Simulation summary

IrF6* + B* → IrF5* + BF* on Ir(211) (3.7 B/nm² precoverage), 1.09 nm² cell; harmonic transition-state theory on RPBE//rev-vdW-DF2 (remark: the barrier may be too high, as the path starts above the reactants' lowest state; may be too fast, as any rise to the separated fragments isn't counted); log₁₀(k_1/s⁻¹), forward step, per site with θ = 1 for each adsorbed reactant, T = 200 °C: 5.8; log₁₀(k_1/s⁻¹), forward step, per site with θ = 1 for each adsorbed reactant, T = 300 °C: 7.0; log₁₀(k_1/s⁻¹), forward step, per site with θ = 1 for each adsorbed reactant, T = 400 °C: 7.8
the reaction Rh(C2H4)2(Cp)* → Rh(C2H4)(Cp)* + C2H4* on Rh(111) precovered with 7.6 CO per nm², 1.57 nm² cell; harmonic transition-state theory on RPBE//rev-vdW-DF2 (remark: may be too fast, as any rise to the separated fragments isn't counted; the reactant is unbound in this method, so this means little); decadic logarithm of the forward rate coefficient in s⁻¹ at 200 °C: -15.8; decadic logarithm of the forward rate coefficient in s⁻¹ at 300 °C: -10.8; decadic logarithm of the forward rate coefficient in s⁻¹ at 400 °C: -7.2
reaction MoH2Cp2* → MoH2(cyclo[CCHCHCHCH])(Cp)* + H* on Mo(110) precovered with 6.8 O per nm², 1.75 nm² cell; harmonic transition-state theory on RPBE//rev-vdW-DF2 (remark: an adsorbate's ring lies on the surface, and has nearly left its metal; may be too fast, as any rise to the separated fragments isn't counted); decadic logarithm of the forward rate coefficient in s⁻¹ at 200 °C: 0.3; decadic logarithm of the forward rate coefficient in s⁻¹ at 300 °C: 2.5; decadic logarithm of the forward rate coefficient in s⁻¹ at 400 °C: 4.2